Calculated properties

## SiH4 adsorbed on fluorinated α-Al2O3(0001) with 5.1 terminal F and 5.1 bridging F per nm², coverage 0.73 per nm², intact
r²SCAN+rVV10 results
shortest nonbonded distance from adsorbate H to surface Al: 2.72 Å
largest change in Si-H bond length on adsorption: 0.014 Å

## silicon (space group Fd-3m), ordered alloy with Ge substituting for 1 of 32 Si atoms, neutral Si31Ge cell of symmetry I-43m, in tension along [111], other stresses relaxed
DFT-r2SCAN results
strain energy (at 15% tensile strain): 221.0 meV/atom
strain energy (at 17.5% tensile strain): 284.8 meV/atom
strain energy (at 20% tensile strain): 349.2 meV/atom
strain energy (at 22.5% tensile strain): 412.3 meV/atom

## elementary step cyclo[C(CCH)CCHCHCH]* → cyclo[C(CC)CCHCHCH]* + H* on the Al/Ir-terminated IrAl(110) surface
rev-vdW-DF2 results
C-H distance in the transition state (breaking bond): 1.43 Å
magnitude of the transition state's imaginary frequency (rigid slab): 932 cm-1
net Bader charge on the adsorbate in the transition state: -1.37 e
zero-point correction to the forward barrier: -0.17 eV

## amorphous SiO2
r²SCAN on r²SCAN+rVV10 cells results
remark: a learned potential made the glass
static dielectric constant: 3.82
electronic dielectric constant: 2.14

## the gas-phase reaction RuCpEt(CO)2 + NH3 → RuEt(NH2)(CO)2 + CpH
r²SCAN-D4//ωB97M-V results
remark: not checked against measurements; the saddle lies below the separated products; the barrier from the reactants' complex may be much higher
activation enthalpy at 298 K (one step, from separated reactants): 134.9 kJ/mol

## Hf0.5Zr0.5O2:Er (6.25 cat%) in the monoclinic P21/c phase with compensating V_O on 1.56% of sites, clamped to the polar phase's (111) plane at +2% biaxial strain, in its own lowest orientation, one quasi-random Hf15Zr15Er2O63 cell
DFT-PBEsol results
remark: not checked against measurements
shortest edge of the pseudocubic cell: 4.971 Å
middle edge of the pseudocubic cell: 5.128 Å
longest edge of the pseudocubic cell: 5.322 Å

## organosilica glass (SiCOH) with equimolar CH3 and Si (model composition Si22C22O33H66), one CH4 molecule, at one cell's lowest site, centred 2.81 Å from the nearest atom of the undisturbed glass, closest contact H to H 2.43 Å, at rest
r²SCAN+rVV10 results
remark: the glass is a bond-switching model
Bader charge of the molecule: 0.00 e
longest bond length in the molecule: 1.093 Å
largest displacement of an atom of the glass: 0.13 Å
strain energy of the glass: 0.00 eV

## La-doped wurtzite GaN with La on 25% of cation sites, stress-free, one quasi-random Ga36La12N48 cell, single domain
DFT-HSE06 results
remark: not checked against measurements
piezoelectric constant e33: 0.97 C/m²
piezoelectric constant e31: -0.66 C/m²
piezoelectric constant e15: -0.48 C/m²
piezoelectric constant e31,f of a clamped film: -1.05 C/m²

## cyclo-[CH2CH2CHCHCH] on Si-terminated TaSi2(10-12)
rev-vdW-DF2 results
remark: this method missed its lab check
formation energy (against CH4(g) and H2(g)): 4.10 eV

## reaction Co(tmeda)Cl* → Co(tmeda)* + Cl* on Al/Co-terminated CoAl(110), tmeda: tetramethylethylenediamine
harmonic transition-state theory on optB88-vdW//rev-vdW-DF2 results
remark: the same calculation in rev-vdW-DF2 missed its lab check on barriers; the program warned about an electronic state
log10 of the forward rate constant in s⁻¹ (200 °C): 12.4
log10 of the forward rate constant in s⁻¹ (300 °C): 12.5
log10 of the forward rate constant in s⁻¹ (400 °C): 12.5
log10 of the backward rate constant in s⁻¹ (300 °C, per site at unit coverages): 6.4

## threefold-coordinated Ge with two Si and one Ge neighbours and an unpaired dangling bond, near SiO2 on relaxed Si0.5Ge0.5(001), 0.9 Å into the Si0.5Ge0.5 from interface 1, total charge 0, reaction: Ge• + H2O → Ge-OH + H
DFT-HSE06 results
remark: one path at one site in one model; the released atom ends up bonded, not free; the products have a lower arrangement; not checked against measurements
reverse barrier: 0.42 eV
reaction energy (final less initial state): 0.62 eV

## N vacancy near the interface of Si3N4 deposited on the polar faces of GaN, 5.3 Å into the amorphous Si3N4 from interface 2, the N face, (000-1), of GaN against Si3N4, at a site bonded to 3 Si
DFT-HSE06 results
remark: one site in one model; the glass itself may hold the carrier; this method missed its lab check
vertical level above valence band of GaN (charge 0 to -1): 3.51 eV
relaxation energy after the vertical transition (charge 0 to -1): 0.90 eV
vertical level above valence band of GaN (charge -1 to 0): 1.81 eV
relaxation energy after the vertical transition (charge -1 to 0): 0.80 eV
mass-weighted displacement ΔQ between the charge states (0/-1): 1.8 amu^½ Å

## InGaZnO4 (space group P2/m), Al on Ga's site next to interstitial O, Ga and Zn ordered in rows, charge +2, C1 symmetry, local vibrational mode: the 2nd highest of 5
RPBE at r²SCAN's lattice results
remark: its lab check passed, but had no case like this
harmonic wavenumber: 783 cm-1

## wurtzite AlN with Zn on 16.7% of the cation sites and Ge on 16.7% of the cation sites, stress-free, one quasi-random Al32Zn8Ge8N48 cell
DFT-HSE06 results
remark: the same calculation in r2SCAN+rVV10 missed its lab check
optical permittivity perpendicular to c: 4.52
optical permittivity along c: 4.68

## aqueous cleavage of the Hf-O bond of Hf(OH)3-OZr(OH)3 (a cluster model of doped or mixed HfO2) by water, 3 further explicit waters, in pure water, hydrolysis
ωB97M-V/SMD//B3LYP-D4 results
remark: this method missed its lab check; the change with temperature is unreliable; the metal has fewer neighbors than in many solids, so may react far more easily than its film; the metal may hold too few waters; ωB97M-V's barriers on metals are below measured ones; forms with a further bridge, which can be much lower, were left out
Gibbs energy barrier at 80 °C (largest rise from the reactants or any minimum reached first): 61.0 kJ/mol
log10 of the Eyring rate per bond in s⁻¹ (80 °C, in pure water): 3.8
Gibbs energy barrier at 160 °C (largest rise from the reactants or any minimum reached first): 63.0 kJ/mol
log10 of the Eyring rate per bond in s⁻¹ (160 °C, in pure water): 5.4

## gas-phase reaction ZnCl(NHMe) → ZnCl + NHMe
a collision-limit estimate on CCSD(T)//PBE0-D3(BJ) results
remark: not checked against measurements
log10 of an upper bound on the high-pressure rate constant in s⁻¹ (200 °C): -17.6
log10 of an upper bound on the high-pressure rate constant in s⁻¹ (300 °C): -11.4
log10 of an upper bound on the high-pressure rate constant in s⁻¹ (400 °C): -7.1

## Y-doped wurtzite GaN with Y on 16.7% of cation sites, (0001) film at -3% biaxial strain, one quasi-random Ga40Y8N48 cell, single domain
DFT-r2SCAN results
remark: not checked against measurements
piezoelectric constant e33: 0.62 C/m²
piezoelectric constant e31: -0.72 C/m²
piezoelectric constant e15: -0.56 C/m²
piezoelectric constant e31,f of a clamped film: -0.94 C/m²

## perovskite (SrTiO3)_8 containing 3 substitutional Sn at Ti positions, one quasi-random cell, stress-free, space group P1
r²SCAN+rVV10 results
remark: not checked against measurements
mean bond length of Sr: 2.724 Å
shortest bond of Sr: 2.506 Å
effective coordination number of Sr: 10.4
largest displacement of Sr from its ideal site: 0.12 Å
mean bond length of Sn: 2.037 Å
shortest bond of Sn: 2.014 Å

## bare GaAs(110), surface As atom (bonded to 3 Ga, and to Si of the adsorbate; 0.2 Å below the adsorbate-free surface's top heavy atom) beside the adsorbed product of the step SiMe3(NMe2) → SiMe3* + NMe2*, coverage 0.74 per nm²
HSE06 ΔSCF on r²SCAN+rVV10 geometries results
remark: its lab check passed, but had no case like this; its calibration, in a metal, may not carry over; the product may have lower forms
core-level As 3d5/2 binding energy (from the vacuum level of the adsorbate-free surface, calibrated to one measured line): 45.95 eV

## bare TiN(100) slab, reaction Hacac → C5H7O2* + H* (by C-H scission, with the H going to the surface's N; Hacac = acetylacetone (enol)), 1.16 nm² cell, gas at 10 Pa
transition-state theory on r²SCAN+rVV10 results
remark: this method missed its lab check on sticking probabilities; the product can fall back, so it assumes a further step that takes 1 s; with estimated vibrations
log10 of the net rate per site in s⁻¹, ignoring competing reactions (150 °C): -9.7
log10 of the net rate per site in s⁻¹, ignoring competing reactions (250 °C): -7.6
log10 of the net rate per site in s⁻¹, ignoring competing reactions (350 °C): -6.2
log10 of the net rate per site in s⁻¹, ignoring competing reactions (450 °C): -5.9

## a vacancy of Se in free-standing monolayer GeSe (puckered)
DFT-HSE06 results
remark: such values missed their lab check
transition level above valence band (+1/0): 0.15 eV
transition level below conduction band (+1/0): 1.76 eV
transition level relative to the vacuum level (+1/0): -4.97 eV
transition level above valence band (0/-1): 1.31 eV
transition level below conduction band (0/-1): 0.60 eV
transition level relative to the vacuum level (0/-1): -3.81 eV

## an isolated pair of neutral F and Co atoms, lowest electronic state found, classical scattering by the repulsive part of the potential, by centre-of-mass energy
scalar-relativistic CCSD(T) results
remark: not checked against measurements
momentum-transfer cross section (at 100 eV): 2.22 Å²
momentum-transfer cross section (at 300 eV): 1.26 Å²
momentum-transfer cross section (at 1000 eV): 0.624 Å²
momentum-transfer cross section (at 3000 eV): 0.283 Å²

## a-InGaZnO (In:Ga:Zn = 10:1:1), Ga atom (bonded to 5 O; 2.38 Å from the defect) at interstitial H (charge -1; as a hydroxyl; nearest metals Zn at 2.3 Å, Ga at 2.4 Å, In at 2.6 Å, In at 2.6 Å and In at 2.9 Å)
HSE06 on r²SCAN geometries results
remark: such values missed their lab check; a learned potential made the glass; it may ionize in a larger cell; metals trap two of the electrons, and in HSE06 such forms are almost never as stable as charge +1; includes a lasting rearrangement of the glass
quadrupole coupling C_Q of ⁷¹Ga: -8.9 MHz

## V_O near an interface of Hf0.5Zr0.5O2/SiO2/Si(001), 0.1 Å into the amorphous SiO2 from interface 2, the first interface of SiO2 with Hf0.5Zr0.5O2, total charge 0, reaction: the O vacancy + H2 → 2 H on its cations
r²SCAN+rVV10 results
remark: one path at one site in one model; not checked against measurements
energy of the initial state relative to the neutral site alone and H2 in the gas: 0.52 eV
energy of the transition state relative to the neutral site alone and H2 in the gas: 0.84 eV
energy of the final state relative to the neutral site alone and H2 in the gas: -1.62 eV

## the aqueous cleavage of the Si-O bond of Si(OH)3-OSiH3 (a cluster model of SiO2) by water (helped by acetic acid), 3 further explicit waters, etchant at 1 mol/L, associative path
ωB97M-V/SMD//B3LYP-D4 results
remark: this method missed its lab check
electronic energy of the reactant complex relative to the separated reactants: -53.4 kJ/mol
electronic energy of the first transition state relative to the separated reactants (Si-O forms): -7.8 kJ/mol
electronic energy of the first intermediate relative to the separated reactants (adduct): -19.6 kJ/mol
electronic energy of the second transition state relative to the separated reactants (H transfer): 9.7 kJ/mol
electronic energy of the second intermediate relative to the separated reactants (adduct): 4.0 kJ/mol
electronic energy of the third transition state relative to the separated reactants (H transfer): 8.7 kJ/mol

## the gas-phase dissociation CF3CH2OH → CF3CHOH + H, parent molecule: 2,2,2-trifluoroethanol
r²SCAN-D4//ωB97X-D3(BJ) results
remark: not checked against measurements
bond dissociation energy at 0 K: 3.83 eV

## H interstitial in amorphous In-Ga-Zn-O (In:Ga:Zn = 2:1:2), charge -1, as a hydroxyl whose O is bonded to Zn at 1.94 Å, Ga at 2.14 Å, In at 2.25 Å, with the next O 1.61 Å from H
DFT-r2SCAN results
remark: a learned potential made the glass; this method's wavenumbers just missed their lab check
harmonic O-H stretch wavenumber: 2975 cm-1
O-H bond length: 1.001 Å
Bader charge of H: 0.62 e

## aqueous cleavage of the Si-O bond of Si(CH3)3-OSi(OH)3 (a cluster model of a silylated oxide or low-k film) by NH2OH (by its O), 3 further explicit waters, etchant at 1 mol/L, direct path with no adduct
ωB97M-V/SMD//B3LYP-D4 results
remark: this method missed its lab check; a lower path may exist
gas-phase electronic part of the Gibbs energy barrier at 25 °C: 213.0 kJ/mol
continuum solvation part of the Gibbs energy barrier at 25 °C: -153.5 kJ/mol
zero-point part of the Gibbs energy barrier at 25 °C: 8.2 kJ/mol
thermal enthalpy part of the Gibbs energy barrier at 25 °C: 2.1 kJ/mol
entropic (-TΔS) part of the Gibbs energy barrier at 25 °C: 47.6 kJ/mol

## gas-phase dissociation IrCp(C2Me2)⁺ → IrCp⁺ + MeC≡CMe, C2Me2: 2-butyne
ωB97M-V//ωB97X-D3(BJ) results
remark: not checked against measurements
dissociation energy at 0 K: 3.44 eV

## Hf0.5Zr0.5O2 in the tetragonal P42/nmc structure with Ba replacing 3.12% of the cations, charge-balanced by vacancies on 1.56% of the O sites, clamped to the polar phase's (111) plane at +1% biaxial strain, in its own lowest orientation, one quasi-random Zr16Hf15BaO63 cell
r²SCAN+rVV10 results
remark: the tetragonal cell is distorted, and is tetragonal only on average
volume per cation site: 34.04 Å³
mean in-plane stress (positive if tensile): 3.0 GPa

## Zr5ZnSb3 (zirconium zinc antimonide) (space group P6_3/mcm), r2SCAN structure
DFT-HSE06 results
product ρλ of resistivity and mean free path (constant mean free path, along a): 31.4 ×10⁻¹⁶ Ω m²
product ρλ of resistivity and mean free path (constant mean free path, along c): 26.6 ×10⁻¹⁶ Ω m²
product ρλ of resistivity and mean free path (constant mean free path, from the conductivity's mean over directions): 29.6 ×10⁻¹⁶ Ω m²

## bulk ZnCl2 (space group Pna21), etch reaction ZnCl2(s) + 2 CH3CN(g) → ZnCl2(CH3CN)2(g)
ωB97M-V//r²SCAN+rVV10 results
remark: only r2SCAN+rVV10 has a lab check's verdict
overall reaction energy per atom removed: 0.45 eV